With DFT (r2SCAN), we obtain for Ta2NbO6 (P42/mnm, No. 136) a m_e* (DOS) of 3.5 m_e, a conduction-band effective DOS at 300 K of 1.6e+20 cm^-3, an energy separation to the next conduction band of the same spin of 0.00 eV, a m_h* of 2.1 m_e, a hole DOS effective mass of 4.1 m_e and a valence band effective density of states N_v at 300 K of 2.1e+20 cm^-3.
With DFT (r2SCAN), we obtain for Ta4CP2 (P-62m, No. 189) a tantalum 5d occupation number per atom of 4.1, a mean energy of the filled tantalum 5d states measured from the Fermi level of -3.66 eV, a carbon 2p occupation number per atom of 3.3, a mean energy of the filled carbon 2p states measured from the Fermi level of -5.24 eV, a phosphorus 3p occupation number per atom of 3.6 and a mean energy of the filled phosphorus 3p states measured from the Fermi level of -5.29 eV.
With r2SCAN + SOC, we obtain for NbMnRuRh (F-43m, No. 216) a Mn orbital moment for magnetization along the a axis of 0.010 Bohr magnetons, a Ru orbital moment for magnetization along the a axis of 0.006 Bohr magnetons and a Rh orbital moment for magnetization along the a axis of 0.024 Bohr magnetons.
With DFT (r2SCAN), we obtain for the 119Sn nuclear gamma resonance (NGR) spectrum of Zr4Ti2Sn3C3 (C2/c, No. 15) an average isomer shift relative to CaSnO3 or SnO2 of 2.06 mm/s.
With r2SCAN+rVV10 shifted to the HSE06 gap, we obtain for C3H7CdNO6 (Pna21, No. 33) a long-wavelength index of refraction of 1.59, a clamped-ion dielectric permittivity ε(∞) of 2.53, an index of refraction at 589 nm of 1.61, a birefringence in the long-wavelength limit of 0.009, a 589 nm birefringence of 0.009 and an Abbe number of 56.
Calculations on K2AgCaF6 (P4/mmm, No. 123) with DFT (r2SCAN) yield a total magnetic moment per atom of 0.00 μ_B/atom.
Calculations on K3SnSe3 (P21/c, No. 14) with r2SCAN+rVV10 yield a hull distance of 0.0 meV per atom, a cohesive energy of 3.23 eV atom⁻¹, a crystal density of 3.42 g/cm3 and a SOC-corrected formation energy of -1.179 eV atom⁻¹. In the lab, K3SnSe3 (monoclinic) shows a density of 3.395 g/cm³ (203 K, X-ray density).
Calculations on CaSn2 (Cmmm, No. 65) with DFT (r2SCAN) yield a zz component of the Ca electric-field-gradient tensor in its principal axis system of -0.41 ×10²¹ V/m², a Ca quadrupolar asymmetry parameter η_Q of 0.48, a Ca quadrupolar coupling constant C_Q (absolute value) of 0.401 MHz and a highest-frequency Ca NQR line of 0.084 MHz.
Calculations on La2RhPd3P4 (P-4m2, No. 115) with DFT (r2SCAN) yield a formation energy per atom of -1.07 eV atom⁻¹.
Calculations on ScVCo2Sb2 (Pmn21, No. 31) with DFT (r2SCAN) yield a zz component of the Sc electric-field-gradient tensor in its principal axis system of 0.71 ×10²¹ V/m², a Sc quadrupolar asymmetry parameter η_Q of 0.58, a Sc quadrupolar coupling constant C_Q (absolute value) of 3.80 MHz, a highest-frequency Sc NQR line of 0.786 MHz, a zz component of the V electric-field-gradient tensor in its principal axis system of -1.41 ×10²¹ V/m² and a V quadrupolar asymmetry parameter η_Q of 0.01.
With r2SCAN+rVV10, we obtain for K3SbBr6 (P21/c) a mean K Bader volume of 22.0 Å3, a mean Sb Bader volume of 20.2 Å3 and a mean Br Bader volume of 43.1 Å3.
With r2SCAN+rVV10, we obtain for Cs2RbInO3 (C2/m) an effective hole mass 14° away from the [10−1] direction of 4.1 m_e, a hole eff. mass (b direction) of 5.4 m_e and an effective hole mass 16° away from the [101] direction of 9.4 m_e.
With DFT (r2SCAN), we obtain for Ca2InSbO6 (P21/c, No. 14) a m_e* (DOS) of 0.42 m_e, a conduction-band effective DOS at 300 K of 6.8e+18 cm^-3, a CB1–CB2 separation of 2.31 eV, a m_h* of 5.5 m_e, a hole DOS effective mass of 7.5 m_e and a valence band effective density of states N_v at 300 K of 5.2e+20 cm^-3.
Calculations on BaAgPuTe3 (Cmcm, No. 63) with r2SCAN+rVV10 yield a formation energy per atom of -1.38 eV atom⁻¹.
Calculations on CsMo3Br3Cl4 (P-31c, No. 163) with r2SCAN+U+rVV10 yield a first-neighbor distance r(Mo–Cl) of 2.48 Å, a first-neighbor distance r(Mo–Br) of 2.58 Å, a first-neighbor distance r(Cs–Br) of 3.55 Å and a first-neighbor distance r(Cs–Cl) of 3.76 Å.
With DFT (r2SCAN), we obtain for Ca3Al3N5 (P-1, No. 2) a K_0 of 123 GPa.
Calculations on Sr2Mg4InGe3 (P-4m2) with DFT (r2SCAN) yield a bare conduction-electron plasma energy E_p of 3.99 eV, a minimum unscreened plasma energy over polarizations of 0.76 eV, a first (lowest) plasmon energy of 12.22 eV, a total solar absorptance of an opaque surface of 50 %, a visible light transmittance of a 10 nm film of 28 % and a spectral width of the indefinite-permittivity range of 0.54 eV.
Calculations on Na2AgPdF6 (P1) with DFT (r2SCAN) yield a mean Bader effective charge Q_B of Na of 0.91 e, a mean Bader effective charge Q_B of Ag of 0.88 e, a mean Bader effective charge Q_B of Pd of 1.53 e and a mean Bader effective charge Q_B of F of -0.71 e.
With r2SCAN+rVV10, we obtain for Ce2Sb (I4/mmm, No. 139) a reflectance at 450 nm of 40 %, a reflectance at 550 nm of 42 %, a reflectance at 633 nm of 43 % and a reflectance at 650 nm of 44 %.
With DFT (r2SCAN), we obtain for ZrSiO4 (I41/amd) a zirconium 4d occupation number per atom of 1.7, a centre of gravity of the occupied Zr 4d states with respect to the top of the valence band of -3.42 eV, a silicon 3p occupation number per atom of 0.8, a centre of gravity of the occupied Si 3p states with respect to the top of the valence band of -4.14 eV, an oxygen 2p occupation number per atom of 5.0 and a centre of gravity of the occupied O 2p states with respect to the top of the valence band of -2.55 eV.
With DFT (r2SCAN), we obtain for LaPt3Au2 (P6/mmm, No. 191) a first-neighbor distance r(Pt–Au) of 2.74 Å and a first-neighbor distance r(La–Au) of 3.18 Å.
With DFT (r2SCAN), we obtain for Y2Ag3 (Fdd2, No. 43) a spectral width of the indefinite-permittivity range of 0.00 eV and an average interband ε₂ between 800 and 2500 nm of 48.
Calculations on Rb2Pu3RuO12 (P2, No. 3) with DFT (r2SCAN) yield an absolute value of the spin moment μ_S at the Ru site (SOC included) of 1.35 Bohr magnetons and a total spin magnetic moment with spin-orbit coupling of 9.57 μB per formula unit.
Calculations on Ag15Nb2V3S20 (P-42m, No. 111) with hybrid DFT (HSE06) yield a theoretical electronic band gap E_g with SOC included of 1.75 eV.